[r²SCAN+rVV10] K2Ag2SnSe4(120) surface [P2/c, monoclinic]: surface energy = 0.43 J/m²
[r²SCAN+rVV10] Zn2Ge2SbAs3 [C2], (201) surface: surface energy = 0.81 J/m²
[r²SCAN+rVV10] FeSn15Te16(010) surface [Fmm2, orthorhombic]: surface energy = 0.43 J/m²
[r²SCAN] NdPd3S4(111) surface [Pm-3n, cubic]: surface energy = 0.89 J/m²
[r²SCAN] Sr3GdRhO6(11-20) surface [R-3c, rhombohedral]: surface energy = 0.96 J/m²
[r²SCAN] Li5GaGe2O8(012) surface [Pc, monoclinic]: surface energy = 0.94 J/m²
[r²SCAN+rVV10] Mg4CdTe5 [P3m1], (11-20) surface: surface energy = 0.42 J/m²
[r²SCAN] Sr17ScCu18P18 [P-3m1], (10-11) surface: surface energy = 0.98 J/m²